Calculated properties

We ran HSE06 on monoclinic ordered Rb₀.₂₅K₀.₇₅Se (space group C2, #5) and found that its theoretical smallest direct band-gap energy E_g,dir is 2.64 eV.

We ran PBE on an inverse perovskite Ti₃InN(1 0 0) slab and found that its surface energy γ is 1.56 J m⁻².

When tetragonal VNi₂Pd₄Pt₃ (space group P4/mmm, #123) is calculated with r²SCAN (remark: the magnetic order is undecided), the magnetization M is 0.15 Bohr magnetons per atom.

When a cubic BaSrPdHg(2 1 1) slab (space group F4̄3m, #216) is calculated with r2SCAN+rVV10, the surface energy γ is 0.66 J m⁻².

We ran HSE06 on monoclinic Pb₂Sn(PO₄)₂ (space group C2/c, #15) and found that its theoretical energy gap is 4.02 eV.

When orthorhombic LuOsGe (space group Pnma, #62) is calculated with r²SCAN, the magnetization M is 0.00 Bohr magnetons per atom.

When tetragonal YbAu₂ (space group I4/mmm, #139) is calculated with r2SCAN+rVV10, the largest atom-resolved magnetic moment is 0.32 Bohr magnetons, the magnetization is 0.00 T, the magnitude of the spin polarization at the Fermi level is 0.0 % and the FM stabilisation energy against the most favourable competing order is -6 meV per magnetic atom.

We ran r2SCAN+rVV10 on rhombohedral CaSn₂P₂ (space group R3̄m, #166) and found that its weighted surface energy of the Wulff shape is 0.43 J m⁻², its area fraction of the dominant facet family in the Wulff shape is 47 %, its flatness of the equilibrium crystal shape is 1.68, its elongation ratio of the Wulff shape is 1, its sphericity of the Wulff shape is 0.83 and its E_f of a 5 nm nanoparticle is -0.518 eV/atom.

When an orthorhombic TiRhAs(2 1 0) slab (space group Pnma, #62) is calculated with r²SCAN, the work function Φ is 4.37 eV.

We ran learned potential, on a structure that it relaxed and DFT didn't on a tetragonal lanthanum copper oxyselenide(1 0 2) slab (space group P4/nmm, #129) and found that its ΔE_ads of CO (ML potential for both geometry optimisation and energy) is -0.43 eV.

We ran r2SCAN+rVV10 on Y2MgTe4 (space group R-3m) and found that its E_f is -1.43 eV/atom.

We ran PBEsol on ZrO2: monoclinic ZrO2 with 2 H added, structure 0525fc and found that its energy difference ΔE with respect to the starting configuration is -1.84 eV.

We ran r2SCAN (on a learned potential's structures, which DFT didn't relax again where its forces were small, with any size correction from that potential's own relaxations) on rutile MgF2 (space group P42/mnm) (ion: Mg, by: vacancy, directions: 1) and found that its E_m(V_Mg) is 1.12 eV.

We ran HSE06 on trigonal cadmium metaarsenate (space group P3̄1m, #162) and found that its theoretical smallest direct band-gap energy E_g,dir is 4.64 eV.

We ran PBEsol on LaNiGa2 (space group Cmmm) and found that its mean atomic volume is 19.2 Å³/atom.

When rhombohedral RbBiCo₂O₆ (space group R3̄, #148) is calculated with r²SCAN, the E_f is -1.32 eV/atom.